According to PET-OMat-S (machine-learned potential), B2NP (P-4m2) (+3% biaxial strain in the (110) plane) (remark: without LO-TO splitting) has a maximum zone-center phonon frequency (no LO-TO splitting) of 909 1/cm. According to PET-OMat-S (machine-learned potential), In2Pt2Sr (I4/mmm) (remark: without LO-TO splitting) has a maximum zone-center phonon frequency (no LO-TO splitting) of 154 1/cm. According to MACE-MPA-0 (machine-learned potential), Pd2HfMg (P4/mmm) (remark: without LO-TO splitting) has a maximum zone-center phonon frequency (no LO-TO splitting) of 260 1/cm. At the DFT-PBEsol level, NaGeP (P3m1) (remark: doubtful; without LO-TO splitting) shows a maximum zone-center phonon frequency (no LO-TO splitting) of 362 1/cm. According to PET-OMat-S (machine-learned potential), Hg4SiGe3Te4 (P3m1) (-2.25% biaxial strain in the (0001) plane) (remark: without LO-TO splitting) has a maximum zone-center phonon frequency (no LO-TO splitting) of 235 1/cm. At the DFT-r2SCAN level, Al2Pt5Y (I4/mmm) (remark: without LO-TO splitting) shows a maximum zone-center phonon frequency (no LO-TO splitting) of 354 1/cm. According to DFT-PBEsol, AuRb2I (R-3m) (remark: without LO-TO splitting) has a maximum zone-center phonon frequency (no LO-TO splitting) of 85 1/cm. At the DFT-PBEsol level, AlIn2ScN4 (Cmmm) (at 6 GPa) (remark: without LO-TO splitting) shows a maximum zone-center phonon frequency (no LO-TO splitting) of 672 1/cm. At the SevenNet-0 (machine-learned potential) level, Co2AuLa (R3m) (remark: without LO-TO splitting) shows a maximum zone-center phonon frequency (no LO-TO splitting) of 158 1/cm. According to DFT-PBEsol, LaScTa2O8 (C2) (remark: without LO-TO splitting) has a maximum zone-center phonon frequency (no LO-TO splitting) of 789 1/cm. According to DFT-PBEsol, MoTiSi2C4 (P3m1) (at 12 GPa) (remark: without LO-TO splitting) has a maximum zone-center phonon frequency (no LO-TO splitting) of 815 1/cm. At the PET-OMat-S (machine-learned potential) level, C15 Cr2Nb (Fd-3m) (-2.4% uniaxial strain along [110]) (remark: without LO-TO splitting) shows a maximum zone-center phonon frequency (no LO-TO splitting) of 396 1/cm.